Calculated properties

[r²SCAN0] Na3InP2O8 [C2/m, no. 12], substitutional Ge impurity at the P site, 1 in 8: calculated E_LUMO − E_HOMO = 3.679 eV, M_tot per cell = 1 μB, max. atomic spin moment m_s = 0.795 μB
[r²SCAN+rVV10] Ti5Co6Ni [C2/m]: electronic DOS in a window of about ±0.4 eV centered on the Fermi energy = 0.731 states/eV per atom
[AM05] Cs2OsCl4Br2 [I4/mmm, no. 139], neutral missing Os atom, 36-atom cell: electronic DOS in a window of about ±0.4 eV centered on the Fermi energy = 0.803 states/eV per atom, DOS spin polarization near E_F = -8.31 %, M_tot per cell = 7.905 μB, max. atomic spin moment m_s = 1.867 μB
[r²SCAN+SOC] Hf2MoPd(110) surface [P4/mmm, no. 123], 9.3 Å film: calculated E_g = 0.00 eV
[r2SCAN] YBiO3(0001) surface [R-3, no. 148], 4.9 Å film: IP = 2.94 eV
[r²SCAN+rVV10] Cu2MoSe4 [I-42m, no. 121], isolated sheet, 1 layer: IP = 5.44 eV
[PBEsol+D3(BJ)] ordered Hg0.25Zn0.75Te(010) surface [Cm, no. 8], 10.9 Å film: calculated E_g (direct) = 1.437 eV
[r²SCAN+SOC] CuRu2PtZn [C2/c] (remark: doubtful: it includes the strain energy of another functional's geometry): energy relative to the composition-weighted average of Cu3PtZn and Ru3PtZn in their C2/c forms = 114.1 meV per atom
[r2SCAN] Ni8Ga2Sb, slab cut parallel to the (001) plane, about 11 Å thick (on the ordered crystal's own axes), with Ru for the outermost Ni: electronic DOS in a window of about ±0.2 eV centered on the Fermi energy = 0.725 states/eV per atom, DOS spin polarization near E_F = -20.62 %, max. atomic spin moment m_s = 1.499 μB
[HSE06] CaTi2Ir3 [P4/mmm, no. 123], neutral missing Ca atom, 54-atom cell: electronic DOS in a window of about ±0.4 eV centered on the Fermi energy = 0.358 states/eV per atom
[LDA] Ag2CuSnS4 [I-4, no. 82] (remark: doubtful: it includes the strain energy of another functional's geometry): heat of formation = -0.29 eV per atom
[HSE03] Sr2AgGa3Ge4 [P-4m2, no. 115]: electronic DOS in a window of about ±0.4 eV centered on the Fermi energy = 0.271 states/eV per atom